Calculated properties

## polar tetragonal (P4mm) BaTiO3(001) slab between the (001) faces of two short-circuited gold electrodes, 17 cation planes thick, ending in BaO, fcc Au strained to fit the film, abrupt single-domain model, at the interface that the polarization points away from
r2SCAN+rVV10 results
remark: not checked against measurements
number of contacts from film O to electrode Au, normalized by interface area: 6.4 per nm²
minimum distance between O in the film and Au in the electrode: 2.29 Å
average O(film)–Au(electrode) contact distance: 2.29 Å
number of contacts from film Ba to electrode Au, normalized by interface area: 31.8 per nm²
minimum distance between Ba in the film and Au in the electrode: 3.12 Å
average Ba(film)–Au(electrode) contact distance: 3.61 Å

## ferroelectric Pca2_1 HfO2(001) film sandwiched between Au(111) electrodes under short-circuit conditions, 8 cation planes thick, fcc Au strained to fit the film, abrupt single-domain model, polarization counted from cubic fluorite, at the interface that the polarization points away from
r2SCAN+rVV10 results
remark: not checked against measurements; an electrode reconstructed; the film reconstructed here
number of contacts from film O to electrode Au, normalized by interface area: 7.6 per nm²
minimum distance between O in the film and Au in the electrode: 2.12 Å
average O(film)–Au(electrode) contact distance: 2.22 Å
number of contacts from film Hf to electrode Au, normalized by interface area: 10.2 per nm²
minimum distance between Hf in the film and Au in the electrode: 3.46 Å
average Hf(film)–Au(electrode) contact distance: 3.59 Å